Computed values

According to r2SCAN, kesterite Cu2CdGeS4 (I-4) has an electron effective mass of 0.14 m_e.
According to r²SCAN+D4, B1 Cu1 Ga1 Na1 O4 (I4̄) has an electron effective mass of 0.40 m_e.
According to PBEsol, As1 O4 Sc1 (Pbcn) (remark: doubtful: two programs disagree under PBEsol) has an electron effective mass of 0.77 m_e.
According to PBEsol, Ba2 Ca1 Sr1 Te4 (Cmmm) (remark: doubtful) has an electron effective mass of 0.34 m_e.
At the PBEsol level, Mg1 P1 Sb3 Si2 Zn1 (P1) shows an electron effective mass of 0.16 m_e.
At the vdW-DF3-opt2 level, Al5 As2 In1 N4 (R3) shows an electron effective mass of 0.20 m_e.
At the PBEsol level, C1 Ca2 Cl2 N2 (C2/m) shows an electron effective mass of 1.32 m_e.
According to r2SCAN, Ba2SrCdS4 (Cmmm) has an electron effective mass of 0.26 m_e.
At the HSE06+D3(BJ) level, PoTe3Cl4 (Cm) (remark: doubtful) shows an electron effective mass of 0.26 m_e.
At the PBEsol level, Ac1 B1 Li2 S3 Se1 (Cm) shows an electron effective mass of 0.44 m_e.
At the mBJ level, Hg1 K2 Se4 Si1 (I4̄2m) (remark: doubtful) shows an electron effective mass of 0.71 m_e.
At the r²SCAN+D3(BJ)-ATM level, S2 Sc2 Se1 (Pm) shows an electron effective mass of 0.78 m_e.
At the r²SCAN+rVV10 level, Mn3Mg2STe4 (R3m) (remark: not the ground state) shows an electron effective mass of 0.17 m_e.
At the HSE06 level, Cu3 Rb1 S1 Se1 (P3m1) shows an electron effective mass of 0.56 m_e.
According to LDA, Ag1 K1 S4 Zn3 (Cm) has an electron effective mass of 0.20 m_e.
According to r²SCAN+D3(BJ)-ATM, CaPdO3 (C2/m) has an electron effective mass of 2.14 m_e.
At the HSE06 level, Sn2Si2Ge (Cm) shows an electron effective mass of 0.14 m_e.
According to PBEsol, Cl3 In1 K1 (R3) has an electron effective mass of 0.54 m_e.
At the HSE06+D3(BJ) level, SiGe3S8 (P1) shows an electron effective mass of 0.73 m_e.
According to BEEF-vdW, Cd1 Cu2 O4 Si1 (C2/m) has an electron effective mass of 0.46 m_e.
According to SG4, As2 Ge1 Mg1 (Pna2₁) has an electron effective mass of 0.08 m_e.
At the N12 level, Na1 O4 Ta1 Tl2 (Cm) shows an electron effective mass of 0.66 m_e.
According to r2SCAN, Lu2 N2 O3 Sc2 (Cm) has an electron effective mass of 1.01 m_e.
According to HSE06, Al4 As2 P1 Sb1 (P4̄m2) has an electron effective mass of 0.30 m_e.